Simulation summary

Q: What does rev-vdW-DF2//r2SCAN+rVV10 give for the reaction GeH3SiH3(g) + H* → SiH3* + GeH4(g) (exchange with a surface group; the two bonds swap partners) at a surface Ge atom next to Ge on H-passivated Si(001)-2×1 (simulation box cross-sectional area: 2.36 nm2) (remark: not checked against measurements)?
A: The activation barrier (from the adsorbed state) is 2.02 eV, the transition-state energy (relative to the separated reactants) is 1.67 eV, the reverse barrier (from the adsorbed products) is 2.13 eV and the overall barrier (largest rise from any state to a later one, desorption included) is 2.02 eV.

Task: estimate the optB88-vdW on rev-vdW-DF2 geometries result for an ordered monolayer of the carboxylic acid C3H6O2 (R-COOH → RCOO* + H*, R = ethyl, H* on a surface anion) on clean α-Al2O3(0001) surface (remark: not checked against measurements; a small difference, which magnifies errors; at one density or more, a surface atom has sunk, which raises the work function, and another form may be as low).
Answer: reaction energy per added molecule (on going from 2.56 to 3.41 per nm², negative if favourable) -2.7 eV and reaction energy per added molecule (on going from 3.41 to 5.11 per nm², negative if favourable) -2.4 eV

Task: estimate the DFT (r2SCAN) result for O vacancy in the vicinity of the a-InGaZn4O7/a-HfO2 interface (site with 2 Ga and 1 Zn neighbors in amorphous InGaZn4O7, 6.7 Å away from interface 1) (remark: one site in one model; not converged with the cell's size; a lower structure may be missing; the same calculation in HSE06 missed its lab check).
Answer: effective correlation energy U (charge +1) -2.38 eV

Task: estimate the PBEsol + Landauer transport result for the Σ19 (532)[-111] symmetric tilt grain boundary in bcc Ta (remark: the same calculation in r2SCAN missed its lab check; may depend on the cell's size).
Answer: specific resistance 0.622 fΩ m², mean electron reflection probability 52.4 % and Landauer conductance per area 0.8430 ×10¹⁵ S/m²

Q: What does DFT (r2SCAN) give for Al substituting for W in amorphous WSi2 (unweighted average over sites) (remark: not checked against measurements; a learned potential made the glass; some hops differ from the host atom's; sites were chosen for an easy hop of the host's atom)?
A: The binding energy to a neighbouring W vacancy (positive if they attract) is 0.12 eV and the activation energy of the vacancy hop relative to W's own (barrier difference less binding) is -1.33 eV.

Q: What does HSE06 on r2SCAN geometries give for an O atom (bonded to 3 In and 1 Zn; 3.31 Å from the defect) at an O vacancy holding two H (charge +2; as one H on metal and a hydroxyl; the missing O was bonded to 1 In, 1 Ga and 1 Zn; nearest metals Ga at 1.6 Å, Zn at 2.0 Å, Zn at 3.0 Å, In at 3.0 Å and In at 3.6 Å) in a-InGaZnO4 at a low density of 5.24 g/cm³ (remark: such values missed their lab check; a learned potential made the glass)?
A: The quadrupole coupling C_Q of ¹⁷O is 2.60 MHz.

Q: What does transition-state theory on r2SCAN+rVV10 give for the reaction N-H* + Hf(NMe2)4 → N-Hf(NMe2)3* + HNMe2 (Hf(NMe2)4 = tetrakis(dimethylamido)hafnium) on NH-functionalized TiN(111) with all sites of the next N plane taken by NH (A = 0.93 nm², P = 10 Pa) (remark: this method missed its lab check on sticking probabilities; crowded by its periodic images)?
A: The Arrhenius activation energy of the reaction from the adsorbed state (250 °C) is 0.62 eV, the log10 of the prefactor of the reaction from the adsorbed state in s⁻¹ (250 °C) is 10.7, the log10 of the rate constant of the reaction from the adsorbed state in s⁻¹ (250 °C) is 4.7 and the log10 of the reaction probability per collision (250 °C) is -7.5.

Q: What does r2SCAN molecular dynamics give for the recoil ejection of F from the surface of H-terminated Si(100)-(2×1) (initially one H per dimer atom) with 5.1 H atoms per nm² replaced by F (one trajectory with 6.846 eV imparted along the outward normal to the topmost atom, F, held to the surface by 1 F-Si bond, 1.18 nm² surface cell at 0 K)?
A: The magnetic moment within the F's atomic spheres (at 6.76 fs) is 0.00 μB, the magnetic moment within the F's atomic spheres (at 14.92 fs) is 0.00 μB, the magnetic moment within the F's atomic spheres (at 23.92 fs) is 0.00 μB, the magnetic moment within the F's atomic spheres (at 35.92 fs) is 0.49 μB and the magnetic moment within the F's atomic spheres (at 52.42 fs) is 0.56 μB.

Task: estimate the DFT (r2SCAN) result for an In atom (bonded to 5 O; 3.62 Å from the defect) at an O vacancy holding one H (charge +1; as H on metal; the missing O was bonded to 2 In, 1 Ga and 1 Zn; nearest metals In at 1.8 Å, Zn at 2.2 Å, Ga at 2.2 Å, In at 2.5 Å and Zn at 3.4 Å) in amorphous In-Ga-Zn-O (In:Ga:Zn = 1:3:6) (remark: such values missed their lab check, which had only other elements; a learned potential made the glass; includes a lasting rearrangement of the glass).
Answer: quadrupole coupling C_Q of ¹¹⁵In 265 MHz and field-gradient asymmetry η 0.37

Q: What does r2SCAN+rVV10 give for the Ir_n cluster (n = 5) adsorbed on a 1T-phase PtSe2 monolayer (lowest-energy flat-lying configuration)?
A: The shortest Ir-Ir distance within the cluster is 2.39 Å, the shortest distance to a surface Se atom is 2.29 Å, the net Bader charge on the cluster is -0.05 e, the net Hirshfeld spin moment on the cluster is 2.9 μB and the adhesion energy against the free cluster frozen in this shape (positive if bound) is 5.31 eV.

Task: estimate the r2SCAN + dilute-defect thermodynamics result for Ti5Si3 (space group P63/mcm) (Ti excess of 0.2 at.%) (remark: this method missed its lab check on diffusion in compounds; uses lower magnetic states in which it wasn't relaxed).
Answer: effective activation energy at 300 °C of diffusion by the Ti antisite-vacancy pair, formation plus migration (along c) 3.16 eV, effective activation energy at 300 °C of diffusion by the divacancy, formation plus migration (along c) 5.10 eV, effective activation energy at 300 °C of diffusion by the Si interstitial, formation plus migration (along c) 5.13 eV and effective activation energy at 300 °C of diffusion by the Ti interstitial, formation plus migration (along c) 2.71 eV

Task: estimate the DFT (r2SCAN) result for a B antisite on the N site (B_N) in c-BN (most stable configuration of each charge state) (remark: not checked against measurements).
Answer: lowest principal value of the elastic dipole (positive if it expands the crystal) (charge -1, Fermi level at the valence band top) 7.3 eV, middle principal value of the elastic dipole (positive if it expands the crystal) (charge -1, Fermi level at the valence band top) 14.2 eV and highest principal value of the elastic dipole (positive if it expands the crystal) (charge -1, Fermi level at the valence band top) 14.2 eV